Calculated properties

## MgSn4Te5 (I4/m)
MACE-MPA-0 (machine-learned potential) results
bulk modulus: 35 GPa

## V2Pt3 (Cmcm)
DFT-PBEsol results
bulk modulus: 264 GPa

## AuTl (Pnma)
DFT-r2SCAN results
bulk modulus: 51 GPa

## CsScCdF6 (P312)
SevenNet-0 (machine-learned potential) results
bulk modulus: 26 GPa